DFT results

* LaMnCuC in P4/nmm: r2SCAN+SOC magnetic anisotropy energy density 0.79 MJ/m³, magneto-crystalline anisotropy energy E<sub>MCA</sub> 0.31 meV per magnetic atom